Simulation summary

crystal; symmetry; case; theory; result
GaAlN2; P3m1; (11-20) surface, 9.5 Å film; HSE06@PBE; calculated VBM–CBM gap 3.5 eV
CdGeSe3; R3m; two-dimensional crystal, 1 layer; r²SCAN; electronic density of states near the Fermi level (within about 0.2 eV) 0.498 states/eV per atom